Calculated properties

PBEsol gives the (001) facet of Cu3Au2Pt2 (P-1) (12.3 Å thick film) an E_vac − EF of 5.3 eV.
SOGGA predicts that the (001) facet of CuZrLa (Cmcm) (7.4 Å thick film) has an E_vac − EF of 3.4 eV.
HSE06 gives the (110) facet of AlCuPtMn (F-43m) (6.4 Å thick film) an E_vac − EF of 4.6 eV.
N12 predicts that the (010) facet of CuPtLa2Ge4 (Amm2) (10.9 Å thick film) has an E_vac − EF of 3.4 eV.
r²SCAN+D3(BJ) predicts that the (101) facet of RhTa2Zr2 (I4/mmm) (9.7 Å thick film) has an E_vac − EF of 3.1 eV.
BEEF-vdW predicts that the (110) facet of NiRu2GeSi2 (P4/mmm) (8.4 Å thick film) has an E_vac − EF of 5.0 eV.
rev-vdW-DF2 gives a freestanding sheet of SnGeSe4 (P2/m) (layer count 2) (remark: doubtful) an E_vac − EF of 5.9 eV.
r²SCAN+rVV10 gives the (100) facet of MoTi4HfN6 (C2/m) (9.1 Å thick film) an E_vac − EF of 3.5 eV.
r2SCAN predicts that the (110) facet of Sn6CuAu3Pd2 (C2/m) (12.3 Å thick film) has an E_vac − EF of 4.5 eV.
PBEsol gives a (001) slab of CoCr3 (film thickness ~8 Å, {110}-oriented with respect to the parent cubic axes, Cu in place of the outermost Co) (remark: doubtful) an E_vac − EF of 4.9 eV.
HSE06+D3(BJ) gives a freestanding sheet of ReMoTiS6 (Cm) (1L) an E_vac − EF of 5.6 eV.
BLYP gives the (010) facet of Ga4CoIrSc2 (Amm2) (4.1 Å thick film) an E_vac − EF of 3.7 eV.